Computed values

C<sub>14</sub>H<sub>32</sub>CaN<sub>10</sub>O<sub>16</sub> (P-1) was studied in DFT-HSE06, where its calculated band-gap energy equals 3.27 eV.